Calculated properties

Q: What does rev-vdW-DF2 give for the band of the antisymmetric C-H stretch of CH3 bonded to N (the higher in wavenumber of 2 such; one mode per cell) at the reacting site after the step O-HfCl3* + MeNH2 → O-HfCl2(NHMe)* + HCl (earlier: HfCl4 binds at O-H and loses Cl as HCl) on α-cristobalite SiO2(101) with 4.9 single silanols per nm² (1.6 nm² cell) (remark: such values missed their lab check in r2SCAN+rVV10; the product may have lower forms)?
A: The harmonic wavenumber is 3032 cm-1.